Computed values

a single nickel adatom on one pseudomorphic layer of Ni on Cu(111) was studied in transition-state theory on PBEsol (remark: not checked against measurements; the added element's arrangement is assumed), where its jump rate per path along the easiest diffusion direction at 25 °C equals 8.1e+10 s⁻¹.

Within transition-state theory on r²SCAN+rVV10, a single Si adatom on Ru(0001) (remark: this method missed its lab check on barriers) is found to have a jump rate per path along the easiest diffusion direction at 25 °C of 2.5e+06 s⁻¹, a jump rate per path along the easiest diffusion direction at 100 °C of 4.7e+07 s⁻¹, a jump rate per path along the easiest diffusion direction at 250 °C of 1.3e+09 s⁻¹ and a jump rate per path along the easiest diffusion direction at 400 °C of 8.6e+09 s⁻¹.

an individual ruthenium adatom on a two-monolayer pseudomorphic tantalum film on Mo(110) was studied in transition-state theory on PBEsol with r²SCAN+rVV10's prefactor (remark: not checked against measurements; the added element's arrangement is assumed), where its jump rate per path along the easiest diffusion direction at 25 °C equals 50 s⁻¹, its jump rate per path along the easiest diffusion direction at 100 °C equals 6600 s⁻¹, its jump rate per path along the easiest diffusion direction at 250 °C equals 1.7e+06 s⁻¹ and its jump rate per path along the easiest diffusion direction at 400 °C equals 3.8e+07 s⁻¹.